Computed values

Calculations on the Si monovacancy on the Si termination of ThSi2-type LaSi2(101) (surface atoms displaced to the lowest-energy structure found in the as-cut cell) with r2SCAN + transition-state theory with r2SCAN vibrations (remark: this method missed its lab check on pure metals' adatoms; this form of the face wouldn't be stable in equilibrium) yield a log10 of the surface-defect hopping diffusivity in cm²/s at 300 °C, parallel to [010] of -8.0. Calculations on the aluminum self-interstitial (Al(i)) in PdAl (P213) with r2SCAN + transition-state theory with r2SCAN vibrations (remark: this method missed its lab check on diffusion in compounds; its lowest form is Al on Pd's site plus Pd interstitial; the barrier is too low for transition-state theory) yield a base-10 logarithm of the defect diffusivity in cm²/s at 300 °C of -4.1. Calculations on the Si adatom on the terminating Si layer of C11b-phase MoSi2(112) (surface atoms displaced to the lowest-energy structure found in the as-cut cell) with r2SCAN + transition-state theory with r2SCAN vibrations (remark: this method missed its lab check on pure metals' adatoms; a lower path may exist; may depend on the cell's size; this form of the face wouldn't be stable in equilibrium) yield a log10 of the surface-defect hopping diffusivity in cm²/s at 300 °C, parallel to [11-1] of -9.2. Calculations on interstitial Si in WSi2 (I4/mmm) with RPBE + transition-state theory with r2SCAN vibrations (remark: the same calculation in r2SCAN missed its lab check on diffusion in compounds) yield a log₁₀ of the defect's own diffusivity parallel to c (cm²/s, not multiplied by defect concentration) at 300 °C of -19.7. With PBEsol + transition-state theory with r2SCAN vibrations, we obtain for the Ir adatom on fcc Ir(210) (ideal cut) (remark: the same calculation in r2SCAN missed its lab check; this ideal face wouldn't be stable in equilibrium) a log10 of the surface-defect hopping diffusivity in cm²/s at 300 °C, parallel to [001] of -16.2.